DFT results

r²SCAN+rVV10 gives the band of the rock of NH2 bonded to Hf and N (mixed with the twist of NH2 bonded to Hf and N; one mode per cell) at the reacting site after the step O-HfCl3* + N2H4 → O-HfCl2(NHNH2)* + HCl (earlier: HfCl4 binds at O-H and loses Cl as HCl) on α-cristobalite SiO2(101) with 4.9 single silanols per nm² (1.6 nm² cell) (remark: the product may have lower forms) a proportion of the band due to the named motion of 58 %. RPBE//rev-vdW-DF2 gives the reaction EtCpH* → (EtCp)* + H* on Co/Si-terminated CoSi2(110) (EtCpH: 1-ethylcyclopentadiene) (remark: the reactant is unbound in this method, so this means little) a transition-state energy relative to the adsorbed reactant of 0.83 eV. r²SCAN+rVV10 predicts that W(CO)6 on the hydroxylated (001) facet of anatase-phase TiO2 carrying 4.7 terminal OH groups per nm² (non-dissociative adsorption, θ = 0.78 nm⁻²) (remark: not checked against measurements; the real surface's reconstruction is left out) has an adsorbate binding energy E_b (more negative = stronger binding) of -0.59 eV. r²SCAN on r²SCAN+rVV10 geometries gives one Ar atom in hydrogenated amorphous silicon nitride (SiN:H) with 20% H (modelled as Si44N62H26) (at one cell's lowest site, centred 2.73 Å from the nearest atom of the undisturbed glass, closest contact Ar to H 2.73 Å) (remark: not checked against measurements; the glass is a bond-switching model) a solution energy E_sol (gas-phase reference, negative = bound) of -0.10 eV. harmonic transition-state theory on RPBE//rev-vdW-DF2 gives the reaction CF3C(O)2CHC(CF3)O* → hfac* + O* on Ir(111) (hfac: hexafluoroacetylacetonate) a log10 k_f(200 °C) in s⁻¹ of 2.7, a log10 k_f(300 °C) in s⁻¹ of 4.5, a log10 k_f(400 °C) in s⁻¹ of 5.8 and a log10 of the reverse reaction rate per site in s⁻¹ at unit coverages and 300 °C of 6.0. transition-state theory on optB88-vdW//r²SCAN+rVV10 predicts that MoCl5 adsorbed on a full inhibitor layer of trichloro(propyl)silane (bound by Si(nPr)Cl3 → SiC3H7Cl2* + Cl*; 1.7 per nm²), less one molecule per cell, on clean TiN(100) (1.78 nm² periodic slab model) (remark: not checked against measurements; its electronic state is in doubt; with estimated vibrations) has an Arrhenius desorption activation energy of the intact molecule at 400 °C of 5.20 eV, a log10 of the molecular desorption rate constant in s⁻¹ at 250 °C of -30.9, a log10 of the molecular desorption rate constant in s⁻¹ at 400 °C of -19.7 and a log10 of the molecular desorption rate constant in s⁻¹ at 550 °C of -12.6. PBEsol at r²SCAN's lattice gives the hydrogen-vacancy pair (H(i)–V(O)) in HfO4Zr (space group Pc) (polar orthorhombic phase, Hf and Zr in alternate (001) planes, charge +1, at a 3-fold site of O, C1 symmetry, local vibrational mode: the 3rd highest of 3) (remark: the H fills the vacancy; the structure may be metastable in r2SCAN; may lie within the host's longitudinal optical band) a mode frequency (harmonic) of 761 cm⁻¹. HISS predicts that fluorine substituting for oxygen in amorphous InGaZnO4 with a low density of 4.75 g/cm³ (O site originally coordinated by Ga (1.82 Å) and two In (2.07, 2.17 Å), E_F at the CBM, referenced to ½F2 and ½O2) (remark: a learned potential made the glass; not checked against measurements; one site in one model) has an E_f (q = +1) of -0.18 eV and an E_f (q = -1) of -0.73 eV. optB88-vdW//rev-vdW-DF2 gives HCOOH* → COOH* + H* on Mo(110) (remark: not checked against measurements) a Δ_rE for separately adsorbed species of -0.34 eV. harmonic transition-state theory on rev-vdW-DF2 gives the dissociation of Mo(NH3)Br4* into MoBr4* and NH3* on Mo/N-terminated β-Mo2N(001) (remark: this method missed its lab check on barriers; the program warned about an electronic state; no saddle was found on the path) a log10 of the reverse reaction rate per site in s⁻¹ at unit coverages and 300 °C of 3.1. unimolecular rate theory on PBE0-D3(BJ) predicts that gaseous Al(CH3CH(CH2)CH3)3 (10 Pa in 100 Pa of N2) (remark: the same calculation in ωB97M-V missed its lab check on main-group rates) has a decadic logarithm of the overall unimolecular decomposition rate by single-step reactions, in s⁻¹, at 100 °C of -0.9, a decadic logarithm of the overall unimolecular decomposition rate by single-step reactions, in s⁻¹, at 200 °C of 2.2, a decadic logarithm of the overall unimolecular decomposition rate by single-step reactions, in s⁻¹, at 300 °C of 4.3, a decadic logarithm of the overall unimolecular decomposition rate by single-step reactions, in s⁻¹, at 400 °C of 5.7 and a thermal decomposition temperature, defined by k = 0.01 s⁻¹ for total one-step unimolecular decomposition of 75 °C. r²SCAN on HSE06 geometries predicts that an arsenic substitutional on oxygen (As(O)) in monoclinic O2Zr (charge +2, spin 1/2, on the O site with 3 Zr at a mean 2.09 Å, about C1 symmetry, nucleus: O with 1 As at 1.90 Å and 3 Zr at 2.21 to 2.24 Å, 1.9 Å from the atom with the most spin) (remark: this charge is never the stable one) has a quadrupolar coupling constant χ of oxygen-17 of -4.75 MHz and a net spin within the atom's Voronoi cell of 0.061 electrons. r²SCAN-D4//ωB97X-D3(BJ) predicts that the gas-phase dissociative ionization e⁻ + LaCl3(OH2) → LaCl3 + H2O⁺ + 2 e⁻ (remark: not checked against measurements) has a thermodynamic threshold (T = 0 K) of 13.33 eV. optB88-vdW//rev-vdW-DF2 gives the reaction H2O* + Cl* → HCl* + OH* on Cu(111) (remark: not checked against measurements) a Δ_rE for separately adsorbed species of 1.10 eV. r²SCAN predicts that an O vacancy close to the interface of polar 4H-SiC surfaces with nitrided SiO2 (d = 3.4 Å into a-SiO2 from interface #2, 4H-SiC(000-1) (C face)/SiO2 (nitrided), site CN = 2 (to Si)) (remark: one site in one model; shallow levels aren't counted) has a thermodynamically stable charge state over the entire 4H-SiC band gap of 0.00 e. scalar-relativistic Hartree-Fock predicts that an isolated pair of neutral Pt and Bi atoms (lowest electronic state found, head-on collision, by centre-of-mass energy) (remark: not checked against measurements) has a minimum internuclear distance at a collision energy of 300 eV of 1.068 Å, a minimum internuclear distance at a collision energy of 1000 eV of 0.808 Å and a minimum internuclear distance at a collision energy of 3000 eV of 0.605 Å. HSE06 on r²SCAN+rVV10 geometries gives In-substituted AlN in the layered hexagonal phase, kept flat, with In at 8.33% cation-site occupancy (epitaxially strained to the (0001) plane of the wurtzite phase at +3% biaxial strain, single Al44In4N48 SQS) (remark: not checked against measurements) an E_VBM − E_VBM(wurtzite film), aligned at the anions of 0.94 eV and a CBM relative to the wurtzite film's CBM (anion-aligned) of 0.77 eV. harmonic transition-state theory on rev-vdW-DF2 predicts that the reaction Al(N(CH3)2)3I* → Al(N(CH3)2)2I* + N(CH3)2* on Al-terminated γ-TiAl(110) (remark: this method missed its lab check on barriers) has a log10 k_f(200 °C) in s⁻¹ of 7.6, a log10 k_f(300 °C) in s⁻¹ of 8.5, a log10 k_f(400 °C) in s⁻¹ of 9.2 and a log10 of the reverse reaction rate per site in s⁻¹ at unit coverages and 300 °C of 1.9. LAK + Boltzmann transport with a constant mean free path predicts that LiAg2Al (space group Fm-3m) (r2SCAN structure) (remark: the same calculation in r2SCAN missed its lab check) has an effective carrier density derived from the magnitude of the averaged Hall coefficient at 295 K of 10.1 ×10²² cm⁻³ and a Hall mobility at 295 K normalized to a 1 nm mean free path of 0.707 cm²/Vs. RPBE predicts that Si (space group Fd-3m) (under a constant hydrostatic tension of 2 GPa, in tension along [111], other stresses relaxed, stress and strain counted from the hydrostatic state) has a true stress σ at a tensile strain of 15% of 15.9 GPa, a true stress σ at a tensile strain of 17.5% of 16.1 GPa and a true stress σ at a tensile strain of 20% of 15.5 GPa. scalar-relativistic r²SCAN predicts that an isolated neutral Zr–Zr atom pair (most stable electronic state found, E = 0 for the dissociated atoms) (remark: not checked against measurements) has a V(r = 0.3 Å) of 9826.1 eV, a V(r = 0.4 Å) of 4669.6 eV, a V(r = 0.45 Å) of 3344.8 eV, a V(r = 0.5 Å) of 2386.2 eV, a V(r = 0.6 Å) of 1313.0 eV and a V(r = 0.7 Å) of 787.5 eV. PBE0-D3(BJ)//ωB97X-D3(BJ) gives the gas-phase ion-pair formation e⁻ + HfCp(OH) → Hf(OH)⁺ + Cp⁻ + e⁻ (remark: not checked against measurements) a thermodynamic threshold (T = 0 K) of 9.02 eV. PBE0-D3(BJ)//ωB97X-D3(BJ) gives the gas-phase dissociative ionization e⁻ + SiH(OEt) → SiH⁺ + OEt + 2 e⁻ (remark: not checked against measurements; a structure keeps a stray imaginary mode) a thermodynamic threshold (T = 0 K) of 12.48 eV. PBE0-D3(BJ) gives the gas-phase reaction SnMe3(CH2Ph) → SnMe3 + CH2Ph an initial-state Sn-C bond length for the ligand that is lost of 2.177 Å, a Wiberg-Mayer bond order to the leaving group (total) of 0.80, a compliance-based force constant of the bond that breaks of 189 N/m, a sum of Bader atomic charges over the leaving ligand in the reactant of -0.42 e and an electronic dissociation energy with fragments kept at their geometries in the reactant of 296 kJ mol⁻¹. r²SCAN + transition-state theory with a kT/h prefactor gives a silicon dangling bond back-bonded to one silicon and two germanium atoms near the interface of HfO2/SiO2 on Si0.75Ge0.25(001) biaxially strained to match silicon (0.6 Å into the Si0.75Ge0.25 from interface 4, the lower (001) face of Si0.75Ge0.25 against SiO2, total charge 0, reaction: Si-F + H2O → Si-OH + HF) (remark: one path at one site in one model; not checked against measurements) a log₁₀ of the forward reaction rate (s⁻¹) including zero-point energy at 125 °C of -6.3, a log₁₀ of the forward reaction rate (s⁻¹) including zero-point energy at 400 °C of 1.8, a zero-point-corrected log10 of the reverse reaction rate in s⁻¹ at 125 °C of -3.1 and a zero-point-corrected log10 of the reverse reaction rate in s⁻¹ at 400 °C of 3.7. r²SCAN with HSE06 band edges gives interstitial carbon (C(i)) in zinc-blende AsGa (remark: a lower state may be missing) a zero-phonon line (ZPL) for electron capture at q = +1 of 0.92 eV and a relaxation energy for electron capture in charge state +1 of 0.76 eV. r²SCAN-D4//ωB97X-D3(BJ) gives the gas-phase dissociation Ga(allyl)2 → Ga(allyl) + allyl (remark: not checked against measurements) a dissociation energy at 0 K of 0.52 eV. scalar-relativistic MP2 gives a free pair of neutral cobalt and tantalum atoms (head-on approach along the lowest potential curve found, at the stated c.m. energy) (remark: not checked against measurements; lacks spin-orbit coupling, which matters here; far from CCSD(T), as second order isn't enough) a minimum internuclear distance at a collision energy of 1 eV of 1.479 Å, a minimum internuclear distance at a collision energy of 3 eV of 1.444 Å, a minimum internuclear distance at a collision energy of 10 eV of 1.358 Å and a minimum internuclear distance at a collision energy of 30 eV of 1.228 Å. GGA-PBEsol predicts that the Au vacancy on Au-terminated fluorite AuAl2(100) (without reconstruction, thermodynamically most stable termination) (remark: not checked against measurements; its lowest form is 2 × Au vacancy plus Au on Al's site plus Al adatom; this ideal face wouldn't be stable in equilibrium) has an effective formation energy with chemical potentials set by the stoichiometric bulk crystal at 300 °C of -0.21 eV. r²SCAN+rVV10 predicts that a substrate-free alpha-Ga2O3 film (R-3c corundum) with (11-20) orientation and 6 layers of cations (Miller indices referred to a 5.0 × 5.0 × 13.4 Å cell, 2 H2O adsorbed per 39 Å² surface cell on each side) (remark: not checked against measurements) has a mean cation–anion bond length in cation layer 1 (numbered from the surface, average of the two faces) of 1.958 Å, a mean cation–anion bond length in cation layer 2 (numbered from the surface, average of the two faces) of 1.980 Å and a mean cation–anion bond length in cation layer 3 (numbered from the surface, average of the two faces) of 1.984 Å. HSE06 on r²SCAN geometries gives an In atom (bonded to 6 O; 3.78 Å from the defect) (the lower in coupling of 2 such) at an O vacancy holding two H (charge +2; as one H on metal and a hydroxyl; the missing O was bonded to 2 In, 1 Ga and 1 Zn; nearest metals In at 1.6 Å, Ga at 2.4 Å, In at 2.5 Å, Zn at 2.8 Å and In at 3.7 Å) in amorphous phase of In-Ga-Zn-O with 4:1:1 cation stoichiometry (remark: such values missed their lab check, which had only other elements; a learned potential made the glass) a ¹¹⁵In C_Q of -135 MHz. LAK on r²SCAN geometries gives a Zn atom (bonded to 4 O at 1.85 to 2.03 Å) in amorphous oxide of Ga and Zn in the atomic ratio 1:5 (defect-free quenched configuration #1) (remark: such values missed their lab check; a learned potential made the glass) a ⁶⁷Zn quadrupolar coupling constant C_Q of -24.3 MHz.